{"compound": "Ti4RuNi3Si4", "space_group": "Pm", "method": "TM", "DOS within ~0.4 eV of EF [states/eV per atom]": 0.684}
{"compound": "La4RuSn", "space_group": "C2/c, monoclinic", "system": "Ca_La center (next to 8 La, 2 Ru and 2 Sn), substitution level 1/16", "method": "r2SCAN", "remark": "doubtful: the cells may differ in a second way, such as a distortion that only some of them made, so their differences needn't come from the stated change", "DOS within ~0.4 eV of EF [states/eV per atom]": 0.860}
{"compound": "Ta3Mo5", "space_group": "P4/mmm, tetragonal", "system": "neutral Ta_Mo center (next to 8 Mo), supercell of 32 atoms", "method": "HSE06", "DOS within ~0.4 eV of EF [states/eV per atom]": 0.500}
{"compound": "Sc3RuGa2Zn3", "space_group": "P-62m, hexagonal", "method": "r²SCAN+SOC", "DOS within ~0.4 eV of EF [states/eV per atom]": 0.732}
{"compound": "CuS2", "space_group": "R-3m, rhombohedral", "system": "neutral Cu_S center, supercell of 24 atoms", "method": "HSE06", "DOS within ~0.4 eV of EF [states/eV per atom]": 0.326}
{"compound": "MnO2", "space_group": "Pnnm, orthorhombic", "system": "neutral Vac_Mn center, supercell of 24 atoms", "method": "HSE06", "DOS within ~0.4 eV of EF [states/eV per atom]": 0.055, "spin polarisation near the Fermi level [%]": -48.36, "M_tot per cell [Bohr magnetons]": 3, "largest local magnetic moment (spin contribution) [Bohr magnetons]": 2.631}
{"compound": "Ru3FeGa2", "space_group": "P4/mmm, tetragonal", "system": "Cd_Ga center, substitution level 1/8", "method": "r2SCAN", "DOS within ~0.4 eV of EF [states/eV per atom]": 0.812, "spin polarisation near the Fermi level [%]": -3.90, "M_tot per cell [Bohr magnetons]": 1.23, "largest local magnetic moment (spin contribution) [Bohr magnetons]": 3.124}
{"compound": "Y5PdAl4", "space_group": "P4/mmm, tetragonal", "system": "neutral C_i center, supercell of 40 atoms", "method": "PBEsol", "DOS within ~0.4 eV of EF [states/eV per atom]": 0.481}
{"compound": "Co2Ni3Si10", "space_group": "I4/mmm, tetragonal", "system": "Al_Si center (site 3 of 3), x_Al = 2.5%", "method": "AM05", "DOS within ~0.4 eV of EF [states/eV per atom]": 0.181}
{"compound": "ordered Hf0.5Ti0.5NiSi4", "space_group": "P1, triclinic", "method": "HSE06", "DOS within ~0.4 eV of EF [states/eV per atom]": 0.293}
{"compound": "TiAl2", "space_group": "I41/amd", "system": "Ag substituting for Ti, 1 in 8", "method": "optB88-vdW", "DOS within ~0.4 eV of EF [states/eV per atom]": 0.451}
{"compound": "Mg2Sc3Ag", "space_group": "P4/mmm, tetragonal", "system": "Li_Ag center, x_Li = 25%", "method": "rVV10", "DOS within ~0.4 eV of EF [states/eV per atom]": 1.154}
{"compound": "Pt2PdGe", "space_group": "Fmmm, orthorhombic", "system": "Ag_Pt center (13-fold site), substitution level 1/16", "method": "PBEsol", "DOS within ~0.4 eV of EF [states/eV per atom]": 0.324}
{"compound": "Nb5Ir7", "space_group": "Pmm2, orthorhombic", "system": "Cu_Ir center (site 5 of 5), substitution level 1/14", "method": "HSE06", "DOS within ~0.4 eV of EF [states/eV per atom]": 0.628}
{"compound": "CrAu5", "space_group": "Cmmm, orthorhombic", "system": "Fe_Cr center, substitution level 1/4", "method": "r2SCAN", "remark": "doubtful: the run may have ended in a false, metastable or unconverged electronic or spin state", "DOS within ~0.4 eV of EF [states/eV per atom]": 0.370, "spin polarisation near the Fermi level [%]": 9.64, "M_tot per cell [Bohr magnetons]": 1.064}
{"compound": "RuCo7Ni4", "space_group": "P3m1, trigonal", "system": "Pd_Ni center (site 4 of 4), x_Pd = 25%", "method": "PBEsol", "DOS within ~0.4 eV of EF [states/eV per atom]": 1.097, "spin polarisation near the Fermi level [%]": -46.54, "M_tot per cell [Bohr magnetons]": 13.2, "largest local magnetic moment (spin contribution) [Bohr magnetons]": 1.715}
{"compound": "NbMo2RuN4", "space_group": "P3m1, trigonal", "system": "neutral Vac_Ru center, supercell of 32 atoms", "method": "AM05", "DOS within ~0.4 eV of EF [states/eV per atom]": 0.409}
{"compound": "ordered In0.25Al0.75BAs2", "space_group": "Cm, monoclinic", "system": "C_As center (site 7 of 8), substitution level 1/24", "method": "r2SCAN", "DOS within ~0.4 eV of EF [states/eV per atom]": 0.085}
{"compound": "Nb3SnC", "space_group": "Cmcm", "method": "PBEsol", "DOS within ~0.4 eV of EF [states/eV per atom]": 0.588}
{"compound": "AuNiBi", "space_group": "F-43m, cubic", "system": "Al_Ni center, substitution level 1/8", "method": "MVS", "remark": "doubtful", "DOS within ~0.4 eV of EF [states/eV per atom]": 0.495}
{"compound": "MgNiSi", "space_group": "P4/nmm, tetragonal", "system": "neutral Si_Mg center, supercell of 48 atoms", "method": "MS-B86bl", "DOS within ~0.4 eV of EF [states/eV per atom]": 0.480}
{"compound": "MgAg12Sn3", "space_group": "P4/mmm", "system": "neutral Mg-on-Ag antisite (site 2 of 5), 32-atom cell", "method": "r2SCAN", "DOS within ~0.4 eV of EF [states/eV per atom]": 0.287}
{"compound": "WCo3Ni4", "space_group": "I4/mmm, tetragonal", "method": "PBEsol", "DOS within ~0.4 eV of EF [states/eV per atom]": 1.130, "spin polarisation near the Fermi level [%]": -34.56, "largest local magnetic moment (spin contribution) [Bohr magnetons]": 1.717}
{"compound": "TiSi2", "space_group": "P3212, trigonal", "system": "Cd_Ti center, substitution level 1/9", "method": "HSE03", "DOS within ~0.4 eV of EF [states/eV per atom]": 0.302}
{"compound": "Ba2SrGa", "space_group": "P4/mmm, tetragonal", "system": "Rb_Ba center, substitution level 1/16", "method": "r²SCAN+SOC", "DOS within ~0.4 eV of EF [states/eV per atom]": 0.959}
{"compound": "RhCoNi4Al6", "space_group": "Pmm2, orthorhombic", "method": "HSE06", "DOS within ~0.4 eV of EF [states/eV per atom]": 0.226, "spin polarisation near the Fermi level [%]": 3.66, "largest local magnetic moment (spin contribution) [Bohr magnetons]": 1.461}
{"compound": "CaCu6Sb4", "space_group": "P3", "system": "neutral Sb vacancy (7-fold site), 33-atom cell", "method": "r²SCAN+SOC", "DOS within ~0.4 eV of EF [states/eV per atom]": 0.312}
{"compound": "Zn3Al2Si3N8", "space_group": "Pm, monoclinic", "system": "C_N center (site 6 of 8), substitution level 1/16", "method": "OFR2", "DOS within ~0.4 eV of EF [states/eV per atom]": 0.081}
{"compound": "Co6Ni7Cu", "space_group": "P3m1", "system": "Zn substituting for Co (site 1 of 6), 4.17% Zn", "method": "r²SCAN+rVV10", "DOS within ~0.4 eV of EF [states/eV per atom]": 0.882, "spin polarisation near the Fermi level [%]": -67.96, "M_tot per cell [Bohr magnetons]": 60.54, "largest local magnetic moment (spin contribution) [Bohr magnetons]": 1.984}
{"compound": "rutile VO2", "system": "Ge_O center, substitution level 1/16", "method": "LDA", "DOS within ~0.4 eV of EF [states/eV per atom]": 0.500, "spin polarisation near the Fermi level [%]": 61.81, "M_tot per cell [Bohr magnetons]": 11.98, "largest local magnetic moment (spin contribution) [Bohr magnetons]": 1.579}
{"compound": "Ti8In2C3N3", "space_group": "P-3m1", "method": "HSE06", "DOS within ~0.4 eV of EF [states/eV per atom]": 0.258}
{"compound": "TiRhP", "space_group": "P31m, trigonal", "method": "SCAN+rVV10", "DOS within ~0.4 eV of EF [states/eV per atom]": 0.603}